DFT results

We ran DFT-HSE06 on K2PbSi3O9 (#176) and found that its calculated least direct gap is 4.52 eV.
Experiment gives Bi2O3 (β, tetragonal, P-421c) a band gap of 2.58 eV. When bismuth oxide (#146) is calculated with DFT-HSE06, the calculated least direct gap is 3.24 eV.
Measurements on K2Mo3O10 (C2/c) find a density of 3.64 g/cm³ (single crystal, X-ray density, X-ray diffraction). We ran r2SCAN0 on potassium trimolybdate (#15) and found that its calculated least direct gap is 6.08 eV, its density is 3.61 g/cm³ and its energy above competing phases is -4 meV/atom.
We ran DFT-HSE06 on K3LiMgAlSbAs2 (#72) and found that its calculated least direct gap is 1.79 eV and its calculated band gap with spin-orbit coupling is 1.67 eV.